We ran r2SCAN on an N vacancy near the interface of Si4O5N2 on Si(001) (1.7 Å into the amorphous Si4O5N2 from interface 1, at a site bonded to 3 Si) (remark: one site in one model; the carrier is trapped on other atoms nearby; its rebonding leaves an atom further out short of a bond; not converged with the cell's size; the same calculation in HSE06 missed its lab check) and found that its effective correlation energy U_eff at charge state 0 is 0.22 eV.

We ran DD-PBE0 on O interstitial in amorphous In-Ga-Zn-O (In:Ga:Zn = 1:1:2) (at a site where it rests at charge 0 as a peroxide ion, with O bonded to In at 2.17 Å, Zn at 2.25 Å, In at 2.31 Å, and O bonded to Zn at 1.95 Å, In at 2.12 Å) (remark: a learned potential made the glass; not checked against measurements, and a related check on crystals missed; a single hole may be bound too weakly; one site in one model) and found that its effective correlation energy U_eff is -0.70 eV.

When interstitial-type O defect near the boundary of non-crystalline HfO2 on non-crystalline In2O3 (2.5 Å from interface 1 in a-HfO2, coordinated by 2 Hf and 1 O in the +2 charge state and by 3 Hf in the -2 charge state) is calculated with r2SCAN (remark: one site in one model; includes a wider rearrangement of the stack; the defect moves or rebonds away from this site; not converged with the cell's size; its depth differs with its charge; the same calculation in HSE06 missed its lab check), the effective correlation energy U_eff at charge state -1 is -1.16 eV.

We ran HISS on a Si vacancy defect near the (001) Si/HfSiO4 interface (1.8 Å into the silicon beneath its HfSiO4-covered top (001) surface (interface 1), position bonded to 4 Si) (remark: one site in one model; a nearby site is lower; a lower state of another sort isn't counted; the defect moves or rebonds away from this site; includes a wider rearrangement of the stack; its rebonding leaves an atom further out short of a bond; not converged with the cell's size; the same calculation in HSE06 missed its lab check) and found that its effective correlation energy U_eff at charge state 0 is 0.17 eV and its effective correlation energy U_eff at charge state -1 is 0.14 eV.